r2SCAN+rVV10 with HSE06 band edges gives the Ni_{Mg} defect in MgZnSe₂ (P-4m2, #115) (ordered compound, μi set to the pure elements) (remark: not checked against measurements) a formation energy with Fermi level in mid gap of 2.74 eV and a most stable charge with Fermi level in mid gap of 0.00 e.
r2SCAN gives an O atom (bonded to 1 In and 2 Ga; 2.79 Å from the defect) at an O vacancy (charge 0; the missing O was bonded to 3 Ga; nearest metals Ga at 1.6 Å, Ga at 2.0 Å, Ga at 2.1 Å, In at 3.3 Å and Ga at 3.4 Å) in amorphous In-Ga oxide (In:Ga = 1:2) (remark: not checked against measurements; a learned potential made the glass; includes a lasting rearrangement of the glass; with the core hole its sign may differ) an initial-state O 1s binding-energy shift (relative to its element's mean in the defect-free film) of -0.14 eV and an initial-state O 1s binding-energy shift (relative to the same atom without the defect) of 0.09 eV.
HSE06 ΔSCF on r2SCAN+rVV10 geometries gives a surface O atom (bonded to Si, and to W of the adsorbate; 0.4 Å below the adsorbate-free surface's top heavy atom) beside the adsorbed product of the step O-W(NtBu)2(NMe2)* + O3 → O-W(NtBu)2(NMeCH2-OOOH)* (earlier: W(NtBu)2(NMe2)2 binds at O-H and loses NMe2 as HNMe2) on OH-terminated α-cristobalite SiO₂(101) bearing 4.9 single Si–OH groups per square nanometer (at a coverage of 0.61/nm²) (remark: its lab check passed, but had no case like this; the product may have lower forms) a core-level O 1s binding energy (from the vacuum level of the adsorbate-free surface, calibrated to one measured line) of 537.12 eV and a core-level O 1s binding-energy shift (relative to the substrate's own line) of -0.83 eV.
r2SCAN on r2SCAN+rVV10 geometries predicts that 2H-WS2 (P63/mmc) with Cl on 1.56% of the S sites (5.7×10²⁰ cm⁻³) (bulk layered crystal, periodic array of neutral dopants, at the undoped r2SCAN+rVV10 lattice, site symmetry m, no spin-orbit coupling) (remark: not checked against measurements; another form is close in energy, and other methods may prefer it) has a shift of the valence band edge on doping (aligned at the host's cores) of -0.013 eV, a spectral weight kept by the valence band edge of 99 %, a share of the valence band edge on Cl of 0.2 %, a spin splitting of the valence band edge (minority minus majority) of 0.015 eV, a shift of the conduction band edge on doping (aligned at the host's cores) of -0.033 eV and a spectral weight kept by the conduction band edge of 85 %.
harmonic transition-state theory on RPBE//rev-vdW-DF2 gives the reaction Ir(MeCp)(cod)* → Ir(cod)* + (MeCp)* on Ir(111) precovered with 1.2 (MeCp) per nm² (1.61 nm² cell, cod: 1,5-cyclooctadiene) (remark: the path may rise further; only an estimate, as no saddle converged; may be too fast, as any rise to the separated fragments isn't counted; the reactant is unbound in this method, so this means little) a log10 of the forward rate constant in s⁻¹ (200 °C) of -8.7, a log10 of the forward rate constant in s⁻¹ (300 °C) of -5.0 and a log10 of the forward rate constant in s⁻¹ (400 °C) of -2.4.
PBEsol gives H interstitial at the tetragonal-MoSi₂(110)/Ti(0001) CSL interface (areal solute density 1/0.71 nm⁻², commensurate 4:9 surface cells, θ = 0.1°, ε(Ti) = 2.8%, 2.5%) (remark: the same calculation in r2SCAN missed its lab check; an idealized interface, with no sites tried inside the Ti; the conductor would break within itself first) a Rice-Wang change in the work of separation per solute atom (negative if embrittling) (solute on the MoSi2 fracture surface) of 0.47 eV.
RPBE on r2SCAN geometries gives Na migration by the vacancy mechanism in HfB2 (P6/mmm) (on Hf's site, paired with a vacancy of Hf) (remark: not checked against measurements; activation energies built on it missed their lab check) a migration barrier (within the (001) plane) of 5.27 eV, a upper bound on the migration barrier (in all three dimensions) of 8.55 eV and a top of the highest hop in which the guest moves (above the lowest guest-vacancy pair) of 2.20 eV.
PBEsol gives Y at the Σ3 (111)[1-10] symmetric tilt grain boundary in bcc Mo (one solute atom per 0.69 nm²) (remark: only its sign in r2SCAN was checked against measurements) a Rice-Wang change in the work of separation per solute atom (negative if embrittling) (solute at its most stable site on either fracture surface) of -2.12 eV.
HSE06 predicts that an Al vacancy near the interface of pseudomorphic Al0.5Ga0.5N on GaN(0001) (4.1 Å into the Al0.5Ga0.5N from interface 1, the Ga face, (0001), of GaN against Al0.5Ga0.5N, at a site bonded to 4 N) (remark: one site in one model; a metastable level; the defect moves or rebonds away from this site; not converged with the cell's size; this method missed its lab check; includes rebonding) has a vertical level above valence band of GaN (charge +3 to +2) of 2.17 eV, a relaxation energy after the vertical transition (charge +3 to +2) of 1.08 eV, a vertical level above valence band of GaN (charge +2 to +3) of -0.06 eV, a relaxation energy after the vertical transition (charge +2 to +3) of 1.15 eV and a mass-weighted displacement ΔQ between the charge states (+3/+2) of 4.1 amu^½ Å.
r2SCAN+rVV10 predicts that PH₃ adsorbed on OH-terminated amorphous Ta₂O₅ (4.7 OH nm⁻²) (molecularly adsorbed at 0.79 per nm²) (remark: not checked against measurements; one small patch, and a learned potential made the glass; the surface is metastable, as it has a lower form) has an adsorption energy (negative if bound) of -0.57 eV.
transition-state theory on PBEsol gives one adsorbed Hf atom on an Rh(110) substrate (remark: the same calculation in r2SCAN+rVV10 missed its lab check on barriers; the adatom is metastable, as it's lower once it enters or rearranges the surface; the prefactor is assumed, and may be tenfold off) a rate per path of exchange with a surface atom (25 °C) of 9100 s⁻¹, a rate per path of exchange with a surface atom (100 °C) of 390000 s⁻¹, a rate per path of exchange with a surface atom (250 °C) of 2.8e+07 s⁻¹ and a rate per path of exchange with a surface atom (400 °C) of 3e+08 s⁻¹.
HISS predicts that a Si dangling bond (backed by two O and one Si) near the interface of SiO2 on Si0.75Ge0.25(110) strained to Si (1.4 Å into the amorphous SiO2 from interface 1, total charge 0, reaction: Si• + H2 → Si-H + H) (remark: one path at one site in one model; the same calculation in HSE06 missed its lab check) has a reaction energy from separated reactants to separated products of 0.64 eV.